Computed values

When TaRuCo [P6$_3$/mmc] (ε_[0001] = +3%, uniaxial) is calculated with PBEsol, the DOS near E$_F$ (about ±0.2 eV) is 0.661 states/eV per atom, the elastic strain energy is 14.12 meV per atom and the uniaxial stress (tension positive) is 10.96 GPa.

We ran SevenNet-0 (machine-learned potential) on ZrMo$_2$B$_2$ [I4/mmm] (remark: doubtful: the cell is unstable against strain in DFT) and found that its elastic stiffness coefficient c$_{11}$ is 248.5 GPa, its elastic stiffness coefficient c$_{12}$ is 259.1 GPa, its elastic stiffness coefficient c$_{13}$ is 172.4 GPa, its elastic stiffness coefficient c$_{33}$ is 383.0 GPa and its elastic stiffness coefficient c$_{44}$ is 66.91 GPa.

We ran r²SCAN on AgNiSn [P4/nmm] and found that its DOS near E$_F$ (about ±0.2 eV) is 0.567 states/eV per atom, its unscreened plasma energy averaged over polarisation directions is 5.699 eV, its free-carrier plasma energy in the ab plane is 6.158 eV, its c-axis Drude plasma frequency is 4.647 eV, its ρ × λ (directional average) is 9.815 10⁻¹⁶ Ω m² and its ρ$_{0λ}$ within the basal plane is 8.582 10⁻¹⁶ Ω m².

We ran PBEsol on AuScTe$_2$ [I$\bar{4}$2d] and found that its mean atomic volume is 32 Å^3/atom.